| Crystal | Method | Shortest bond from adsorbate Mo to surface Mo [Å] | Shortest bond from adsorbate Br to surface Mo [Å] | Shortest bond from adsorbate C to surface Mo [Å] | Shortest bond from adsorbate O to surface Mo [Å] | Mo-Br bond length within the adsorbate [Å] | Mo-C bond length within the adsorbate [Å] |
|---|---|---|---|---|---|---|---|
| MoO₂(CH₃)Br* on Mo(111) | rev-vdW-DF2 | 2.50 | 2.52 | 2.35 | 2.00 | 2.74 | 2.51 |